First-principles data

formula; space group; method; remark; result
Au2SbTe; R-3m; DFT (r2SCAN); -; "cell length a 4.071 Å; c-axis length 19.72 Å; density ρ 11.32 g cm⁻³; ⟨d_NN⟩ 2.855 Å; minimum distance between any two atoms 2.842 Å"
V₂MnBr₆; #12; optB86b-vdW; not the ground state; net spin moment 1.2 μB per atom